At the MACE-MPA-0 (machine-learned potential) level, the AlCu2Mn Heusler alloy (110) surface (film 4.1 angstroms in thickness) shows an E_surf of 1.42 J/m^2.
At the HSE06 hybrid DFT level, the PdSiTi (10-10) surface (P-62m) (film 3.7 angstroms in thickness) shows an electron work function of 4.30 eV.